Q: What does rev-vdW-DF2 give for CCHCHCHC(C)CC* → CCHCHCHCC* + C2* on Mo(321)?
A: The C–C distance at the transition state (breaking bond) is 1.95 Å, the rigid-slab imaginary frequency at the first-order saddle point, given as a positive number is 365 cm⁻¹, the net QTAIM charge on the adsorbate in the transition state is -3.61 e and the zero-point energy correction to the forward activation energy is -0.05 eV.

Q: What does rev-vdW-DF2 on r2SCAN+rVV10 geometries give for the reaction Hf-O + HCl → Hf-Cl + H-O of one molecule with one Hf-O bond in HfO2 in the amorphous state (at one 2.1 Å bond picked as typical, with the attacked Hf bonded to 7 O, and the leaving O to 3 Hf at angles of 110° and 118° to the bond) (remark: the same calculation in r2SCAN+rVV10 missed its lab check on reaction energies; a learned potential made the glass; other bonds change too; the search is unsure in glasses with a metal; the molecule falls apart with no barrier; the attacked bond doesn't fully break)?
A: The product-state energy with the free molecule plus empty glass as the zero of energy (negative = more stable) is 1.66 eV.

Task: estimate the PBEsol + defect scattering theory result for off-center N on Si's site in NiSi2 (space group Fm-3m, #225) (remark: not checked against measurements; the real crystal may never be dilute in its defects; a host atom left its site as it relaxed).
Answer: specific residual resistivity (dilute limit) 25.7 μΩ cm per at.%

Q: What does ωB97M-V//ωB97X-D3(BJ) give for formation of C2H5⁻ and Cl from the weakly bound fragment complex C2H5Cl⁻ in the gas phase (parent molecule: chloroethane) (remark: not checked against measurements)?
A: The dissociation energy at 0 K is 4.02 eV.

Q: What does PBEsol on rescaled r2SCAN geometries give for a free-standing 1.25 nm diameter [110] nanowire of NbP (space group I41md, #109) (36 atoms per repeat, as Nb18P18) (remark: this method missed its lab check on elements' work functions; partly reconstructed from the ideal cut)?
A: The Φ is 4.22 eV.

Q: What does HSE06 (relaxed in HSE06) give for H interstitial in amorphous Ga-Zn-O (Ga:Zn = 1:1) (remark: a learned potential made the glass; probably too shallow; leaves out levels buried in the valence band)?
A: The standard deviation over sites of the occupied Kohn-Sham level of H, charge -1 is 0.23 eV.

Q: What does RPBE//r2SCAN+rVV10 give for the reaction HBr(g) → Br(surface) + 1/2 H2(g) on Al(110) surface carrying 8.9 adsorbed bromine atoms per nm², with no termination before adsorption (0.90 nm² cell) (remark: r2SCAN+rVV10 missed its lab check; a rebuilt layer, which a real surface needn't reach)?
A: The average reaction energy from zero to this coverage is -1.11 eV.

Task: estimate the HSE06 on r2SCAN geometries result for β-Ga2O3:La (C2/m) with [La] = 1.6×10²¹ cm⁻³ (4.17% of the Ga sites) (periodic array of neutral dopants, site beside 6 O, at the undoped r2SCAN lattice, site symmetry m, no spin-orbit coupling) (remark: not checked against measurements; other states lie between the host-like edges).
Answer: calculated lowest unoccupied minus highest occupied band energy in the doped supercell over the k-point set 4.173 eV

Q: What does a mean-field microkinetic model on rev-vdW-DF2 (worse than guessing on published processes) give for thermal ALD of Rh on Rh(111) using Rh(acac)(cod) and O2 (doses: 10 Pa for 2 s then 100 Pa for 10 s, with 5 s purges, acac: acetylacetonate, cod: 1,5-cyclooctadiene) (remark: this model missed its lab check; the model has no sink for the precursor's carbon, so any that stays limits growth; no sign that the precursor is stable; rests on which adsorbates are assumed to crowd each other; the precursor may go on decomposing, so the real window may end far lower; the film may be impure)?
A: The ALD window upper limit (scan range 50–400 °C) is 400 °C.

Task: estimate the transition-state theory on r2SCAN+rVV10 (no better than guessing on published processes) result for the initial uptake of tricarbonyl(cycloheptatriene)molybdenum after the inhibitor acetylacetone (enol) (100 Pa; a full layer wherever it stays) on clean Mo(110) vs. amorphous SiO2 with 4.1 OH/nm² (precursor at 10 Pa) (remark: this method missed its lab check on sticking probabilities; first steps on ideal surfaces, not a film's selectivity; one patch of a glass that a learned potential made; the limits are for a further step that takes 1 s or no time; the slab has a lower form; this approach missed its lab check on selectivity; uptake on Mo(110) may be too high; uptake on SiO2 may be too low).
Answer: lower bound on the base-10 logarithm of the uptake rate on Mo(110) relative to SiO2 at 250 °C -17.5, lower bound on the base-10 logarithm of the uptake rate on Mo(110) relative to SiO2 at 350 °C -15.1, upper limit of the common logarithm of the uptake rate on Mo(110) divided by that on SiO2, 250 °C -14.8 and upper limit of the common logarithm of the uptake rate on Mo(110) divided by that on SiO2, 350 °C -10.8

Q: What does PBEsol with a finer k-mesh on r2SCAN+rVV10 geometries give for (0001)-oriented wurtzite-type Al0.67Sc0.33N between Zr(0001) electrodes at zero bias (8 cation planes thick, ordered alloy with zigzag chains of the rarer cation, hcp Zr strained to fit the film, single domain) (remark: the same calculation in r2SCAN+rVV10 missed its lab check; an interface reacted; a band edge may be pinned at the Fermi level; includes any change in the interface's bonding)?
A: The Φ_n(P away from electrode) − Φ_n(P toward electrode) is -0.07 eV.

Task: estimate the ωB97M-V//ωB97X-D3(BJ) result for the gas-phase reaction CH3CH2OH + cyclo[NHSiH2NHSiH2] → CH3CH2OSiH2NHSiH2NH2 (second reactant: a molecular model of a silazane ring of two Si; surface modeled: silicon nitride) (remark: not checked against measurements; a structure keeps a stray imaginary mode).
Answer: Δ_rH(298 K) -139.5 kJ/mol, ΔG_r at 1 bar and 100 °C -85.4 kJ/mol, ΔG_r at 1 bar and 200 °C -70.0 kJ/mol, ΔG_r at 1 bar and 300 °C -54.6 kJ/mol and ΔG_r at 1 bar and 400 °C -39.2 kJ/mol

Task: estimate the optB88-vdW//rev-vdW-DF2 result for the reaction Cu(acac)2* → Cu(acac)* + acac* on Al-terminated θ-CuAl2(001) precovered with 5.5 CH3 per nm² (1.83 nm² cell, acac: acetylacetonate) (remark: the same calculation in rev-vdW-DF2 missed its lab check on clean surfaces' barriers; the saddle has no imaginary mode on a rigid slab; the surface itself rearranges; the layer rearranges into a higher form than its reference, and a lower one may exist).
Answer: transition-state level on the energy profile, with the gas-phase reactant as zero -3.20 eV

Q: What does PBEsol give for tellurium impurity at the CSL Σ9 (221)[1-10] symmetric tilt boundary in fcc silver (one solute atom per 0.76 nm²) (remark: only its sign in r2SCAN was checked against measurements)?
A: The effect of solute on work of separation, per solute atom, Rice-Wang (positive = cohesion-enhancing, negative = embrittling), ground-state solute site on either fracture surface is -1.25 eV.

Q: What does DD-r2SCAN give for Au on Ga's site in wurtzite GaN (space group P63mc) (in its lowest form at each charge) (remark: not checked against measurements)?
A: The lowest eigenvalue of the elastic dipole tensor in charge state -1, with the Fermi level at the VBM (positive for lattice expansion) is 9.9 eV, the median eigenvalue of P_ij for q = -1 and E_F = E_v (positive = lattice expansion) is 11.9 eV and the maximum eigenvalue of the elastic dipole tensor P_ij for q = -1 and E_F = E_VBM (positive = expansive) is 11.9 eV.

Q: What does transition-state theory on HSE06-D3(BJ)//r2SCAN+rVV10 give for the reaction [C6H13S]* + Mo(CO)6 → [C6H13S]Mo(CO)5* + CO at a full inhibitor layer of hexanethiol (bound by HexSH + OH* → C6H13S* + H2O; 4.5 per nm²), less one molecule per cell, on a-Al2O3 with a surface OH coverage of 7.2 per nm² (1.11 nm² cell, gas at 10 Pa) (remark: not checked against measurements; one patch of a glass that a learned potential made; the slab has a lower form; with estimated vibrations)?
A: The Arrhenius activation energy of the surface reaction starting from the adsorbed state at 250 °C is 2.50 eV, the lg(k/s⁻¹) for the reaction starting from the adsorbed state, 250 °C is -11.9, the log10 of the back-reaction rate constant in s⁻¹ at 250 °C is 2.6 and the log10 of the reaction probability per surface collision at 250 °C is -23.8.

Q: What does B2GP-PLYP-D3(BJ)//ωB97X-D3(BJ) give for the gas-phase dissociative electron attachment e⁻ + SiMe2(OSiMe3) → SiMe2⁻ + OSiMe3 (remark: not checked against measurements)?
A: The thermochemical reaction threshold ΔE(0 K) is 4.28 eV.

Q: What does transition-state theory on r2SCAN+rVV10 give for the reaction [C2H3O2]* + HfCpCl3 → Cl* + [C2H3O2]Hf(C5H5)Cl2* (HfCpCl3 = trichloro(cyclopentadienyl)hafnium) at a full inhibitor layer of acetic acid (bound by AcOH → C2H3O2* + ½ H2; 7.6 per nm²) on bare Ru(0001) (1.57 nm² cell, gas at 10 Pa) (remark: not checked against measurements; a higher saddle may lie on the way; a product has no bond to the surface, and might desorb; with estimated vibrations)?
A: The log10 of the back-reaction rate constant in s⁻¹ at 250 °C is -13.6.

Task: estimate the r2SCAN result for an O atom (bonded to 4 In; 3.07 Å from the defect) at interstitial H (charge -1; as H on metal; nearest metals Zn at 1.5 Å, Ga at 2.1 Å, In at 2.6 Å, In at 3.2 Å and Ga at 3.5 Å) in a-InGaZnO (In:Ga:Zn = 2:1:1) (remark: not checked against measurements; a learned potential made the glass; usually not the lowest form at this charge; without the cell's charged background, about 0.2 eV higher per unit of positive charge; with the core hole its sign may differ).
Answer: initial-state O 1s core-level shift (CLS) from the mean O binding energy in the defect-free film 0.36 eV and O 1s binding energy shift in the initial-state approximation, relative to the same atom without the defect 0.02 eV

Task: estimate the CCSD(T)//ωB97X-D3(BJ) result for the gas-phase dissociative electron attachment e⁻ + VMe → V⁻ + CH3 (remark: not checked against measurements).
Answer: thermochemical reaction threshold ΔE(0 K) 1.76 eV

Task: estimate the PBEsol (partly with r2SCAN force constants) + T-matrix result for Er on Si's site in 3C-SiC (space group F-43m) (charge -1) (remark: not checked against measurements; the defect's scattering is probably a little low; a weak resonance can come from the cell's size; from a small supercell, whose images affect the defect strongly).
Answer: phonon frequency at the scattering resonance 3.1 THz

Q: What does RPBE//r2SCAN+rVV10 give for the reaction N(surface) + 3/2 Cl2(g) → 3 Cl(surface) + 1/2 N2(g) on rearranged, initially bare β-Si3N4(0001) with 0.7 N/nm² each replaced by 3 Cl (1.50 nm² cell) (remark: not checked against measurements; a rebuilt layer, which a real surface needn't reach; its edge-sharing tetrahedra may be unusually reactive)?
A: The average reaction energy from zero to this coverage is -7.20 eV.

Q: What does RPBE on rescaled rev-vdW-DF2 geometries give for Sc-terminated ScSi(010) with one Si atom 5.4 Å below the surface replaced by Cl (axes c < a < b) (remark: the same calculation in rev-vdW-DF2 missed its lab check on pure metals; run without spin, though it may be magnetic)?
A: The ΔE for host + HCl(g) → host with Cl replacing one Si + ½ H2(g) + Si(s) is 1.53 eV.

Q: What does r2SCAN give for Cu substituting for Al at the Σ5 (310)[001] symmetric tilt grain boundary in CsCl-type RuAl (1.18 solute atoms per nm²) (remark: not checked against measurements)?
A: The lowest segregation energy relative to the same kind of site in bulk RuAl (negative if bound) is -0.83 eV.